Computed values

We ran r2SCAN+rVV10 on monoclinic C3H6S4 (space group P21/c) and found that its G is 7.9 GPa, its E is 20.0 GPa, its Poisson ratio is 0.27, its ρ_calc is 1.81 g cm⁻³, its bulk modulus −V(∂P/∂V) is 14.3 GPa and its universal elastic anisotropy index is 0.78.

When monoclinic C14H10 (space group P21) is calculated with r2SCAN+rVV10, the G is 3.9 GPa, the E is 10.5 GPa, the Poisson ratio is 0.34, the ρ_calc is 1.31 g cm⁻³, the bulk modulus −V(∂P/∂V) is 10.7 GPa and the universal elastic anisotropy index is 4.1.

When monoclinic YScSi2O7 (space group C2) is calculated with DFT-r2SCAN, the G is 68.0 GPa, the E is 178 GPa, the Poisson ratio is 0.31, the ρ_calc is 3.75 g cm⁻³, the bulk modulus −V(∂P/∂V) is 150 GPa and the universal elastic anisotropy index is 1.0.

When CsInSb (space group C2/m) is calculated with r2SCAN+rVV10, the G is 14.7 GPa, the E is 36.4 GPa, the Poisson ratio is 0.24, the ρ_calc is 5.47 g cm⁻³, the bulk modulus −V(∂P/∂V) is 22.0 GPa and the universal elastic anisotropy index is 1.1.